{"formula": "H-terminated Si(100)-(2×1) (one H per dimer atom)", "case": "Xe atom (no bond to the surface) of reacted XeF2 (split into Xe (with no bond to the surface) and 2 × F (on Si)), adsorbate coverage of 0.85 per nm²", "xc": "r2SCAN ΔSCF on r2SCAN+rVV10 geometries", "remark": "not checked against measurements; other products may be lower", "E_B(Xe 3d5/2) − E_B(Xe 3d5/2 of Xe bonded to 2 F in gas-phase XeF2) [eV]": -4.47, "initial-state contribution to the xenon 3d5/2 chemical shift from xenon with 2 bonded fluorine neighbours in XeF2 vapour [eV]": -3.34, "final-state component ΔE_final of the Xe 3d5/2 shift from Xe bonded to 2 F in XeF2 gas [eV]": -1.13}
{"formula": "pristine monoclinic HfO2(-111)", "case": "Xe atom (bonded to Hf of the surface) of reacted XeF2 (split into Xe (on Hf) and 2 × F (on Hf)), adsorbate coverage of 0.76 per nm²", "xc": "PBEsol ΔSCF on r2SCAN+rVV10 geometries", "remark": "not checked against measurements; other products may be lower", "E_B(Xe 3d5/2) − E_B(Xe 3d5/2 of Xe bonded to 2 F in gas-phase XeF2) [eV]": -3.72}